a-In-Zn-O (cation ratio In:Zn = 2:1), In atom (bonded to 5 O at 2.06 to 2.24 Å) (the lower in coupling of 2 such), defect-free quenched configuration #8 / LAK on r²SCAN geometries (remark: such values missed their lab check, which had only other elements; a learned potential made the glass) / quadrupole coupling C_Q of ¹¹⁵In -163 MHz
a-In-Ga-O (cation ratio In:Ga = 1:5), In atom (bonded to 5 O; 2.48 Å from the defect) at interstitial H (charge -1; as H on metal; nearest metals Ga at 1.5 Å, In at 2.5 Å, Ga at 2.8 Å, Ga at 2.9 Å and Ga at 3.2 Å) / HSE06 on r²SCAN geometries (remark: such values missed their lab check, which had only other elements; a learned potential made the glass; usually not the lowest form at this charge) / quadrupole coupling C_Q of ¹¹⁵In 131 MHz
amorphous In-Ga-Zn oxide (In:Ga:Zn = 4:1:1), In atom (bonded to 5 O; 2.57 Å from the defect) at interstitial H (charge -1; as a hydroxyl; nearest metals Zn at 2.4 Å, In at 2.6 Å, In at 2.7 Å, In at 3.0 Å and In at 3.3 Å) / r2SCAN (remark: such values missed their lab check, which had only other elements; a learned potential made the glass; metals trap two of the electrons, and in HSE06 such forms are almost never as stable as charge +1; includes a lasting rearrangement of the glass) / quadrupole coupling C_Q of ¹¹⁵In -134 MHz / field-gradient asymmetry η 0.39
amorphous In-Ga-Zn oxide (In:Ga:Zn = 2:1:3), In atom (bonded to 5 O at 2.09 to 2.17 Å), defect-free, quenched sample 7 / LAK on r²SCAN geometries (remark: such values missed their lab check, which had only other elements; a learned potential made the glass) / quadrupole coupling C_Q of ¹¹⁵In 250 MHz
a-In-Zn-O (cation ratio In:Zn = 1:2), In atom (bonded to 5 O at 2.07 to 2.35 Å), defect-free quenched configuration #4 / LAK on r²SCAN geometries (remark: such values missed their lab check, which had only other elements; a learned potential made the glass) / quadrupole coupling C_Q of ¹¹⁵In 223 MHz
amorphous In-Ga-Zn oxide (In:Ga:Zn = 3:2:1), In atom (with a share of the trapped electrons; neighbours O at 2.13, 2.14, 2.37 and 2.54 Å; nearest metal In at 2.88 Å; 3.0 Å from the defect) at interstitial H (charge -1; as a hydroxyl; nearest metals Zn at 2.4 Å, Zn at 2.6 Å, Ga at 2.7 Å, In at 2.7 Å and In at 3.0 Å) / HSE06 on r²SCAN geometries (remark: such values missed their lab check, which had only other elements; a learned potential made the glass; metals trap two of the electrons, and in HSE06 such forms are almost never as stable as charge +1; includes a lasting rearrangement of the glass) / quadrupole coupling C_Q of ¹¹⁵In 475 MHz / field-gradient asymmetry η 0.62
amorphous In-Ga oxide (In:Ga = 2:1), In atom (bonded to 6 O; 3.90 Å from the defect) at an O vacancy (charge 0; the missing O was bonded to 1 In and 2 Ga; nearest metals Ga at 1.5 Å, In at 2.1 Å, Ga at 2.1 Å, In at 3.0 Å and In at 3.5 Å) / HSE06 on r²SCAN geometries (remark: such values missed their lab check, which had only other elements; a learned potential made the glass) / quadrupole coupling C_Q of ¹¹⁵In -128 MHz
a-In-Zn-O (cation ratio In:Zn = 5:1), In atom (bonded to 5 O; 3.03 Å from the defect) at interstitial H (charge -1; as a hydroxyl; nearest metals Zn at 2.3 Å, Zn at 2.6 Å, In at 2.7 Å, In at 2.7 Å and In at 3.0 Å) / r2SCAN (remark: such values missed their lab check, which had only other elements; a learned potential made the glass; it may ionize in a larger cell; metals trap two of the electrons, and in HSE06 such forms are almost never as stable as charge +1; includes a lasting rearrangement of the glass) / quadrupole coupling C_Q of ¹¹⁵In 310 MHz / field-gradient asymmetry η 0.65
amorphous In2O3, In atom (bonded to 6 O; 2.61 Å from the defect) at interstitial H (charge +1; as a hydroxyl; nearest metals In at 2.6 Å, In at 2.6 Å, In at 2.6 Å, In at 2.7 Å and In at 2.8 Å) / LAK on r²SCAN geometries (remark: such values missed their lab check, which had only other elements; a learned potential made the glass) / quadrupole coupling C_Q of ¹¹⁵In 156 MHz
amorphous In-Ga oxide (In:Ga = 1:2), In atom (bonded to 5 O; 3.56 Å from the defect) at interstitial H (charge +1; as a hydroxyl; nearest metals Ga at 2.5 Å, Ga at 2.6 Å, Ga at 2.8 Å, Ga at 2.9 Å and In at 3.1 Å) / LAK on r²SCAN geometries (remark: such values missed their lab check, which had only other elements; a learned potential made the glass; includes a lasting rearrangement of the glass) / quadrupole coupling C_Q of ¹¹⁵In 210 MHz
amorphous In-Ga-Zn-O (In:Ga:Zn = 2:3:1), In atom (with a share of the trapped electrons; neighbours O at 2.10, 2.10, 2.29, 2.42 and 2.51 Å; nearest metal In at 2.88 Å; 3.04 Å from the defect) at interstitial H (charge -1; as a hydroxyl; nearest metals Ga at 2.5 Å, In at 2.6 Å, In at 2.7 Å, In at 3.0 Å and In at 3.2 Å) / HSE06 on r²SCAN geometries (remark: such values missed their lab check, which had only other elements; a learned potential made the glass; it may ionize in a larger cell; metals trap two of the electrons, and in HSE06 such forms are almost never as stable as charge +1; the sign means little, as η is near 1) / quadrupole coupling C_Q of ¹¹⁵In 269 MHz / field-gradient asymmetry η 0.88
amorphous In-Ga-Zn oxide (In:Ga:Zn = 1:3:2), In atom (bonded to 5 O; 2.67 Å from the defect) at interstitial H (charge +1; as a hydroxyl; nearest metals Zn at 2.5 Å, Zn at 2.5 Å, In at 2.6 Å, In at 2.7 Å and In at 2.8 Å) / LAK on r²SCAN geometries (remark: such values missed their lab check, which had only other elements; a learned potential made the glass) / quadrupole coupling C_Q of ¹¹⁵In -231 MHz